Crystal	Symmetry	Method	Theoretical band gap [eV]
YSiTe3	P21/c, no. 14	HSE06	1.87